Compound	System	Theory	Remark	¹⁷O principal hyperfine coupling constant (smallest in magnitude) [MHz]	Principal component of A(¹⁷O) with the second-largest magnitude [MHz]	Principal component of A(¹⁷O) with the largest absolute value [MHz]	Core-polarisation term of the isotropic ¹⁷O HFCC [MHz]
baddeleyite-type hafnium oxide	oxygen vacancy neighboring barium at the hafnium position, charge +1, spin 1/2, on the O site with 3 Hf at a mean 2.08 Å, about C1 symmetry, nucleus: O with 3 Hf at 2.05 to 2.18 Å and 1 O at 2.31 Å, 2.31 Å from the atom with the most spin	HSE06 hybrid DFT	this charge is never the stable one	-1.44	-2.26	-117	32.7
baddeleyite (zirconia)	gold at the zirconium position, charge +2, spin 1/2, about C1 symmetry, nucleus: O with 3 Zr at 2.17 to 2.24 Å, with the most spin	HSE06 hybrid DFT	-	73.5	74.1	-293	105